[r2SCAN ΔSCF on r2SCAN+rVV10 geometries] TiN(100) (clean surface), surface Ti atom (bonded to H and 5 N; 0.1 Å above the adsorbate-free surface's top heavy atom) beside reacted HI (split into I (on Ti) and H (on Ti)), coverage = 0.86/nm2 (remark: its lab check passed, but had no case like this; its calibration, in a metal, may not carry over; other products may be lower): E_B(Ti 2p3/2) (E_F = 0, calibrated to one experimental line) = 455.01 eV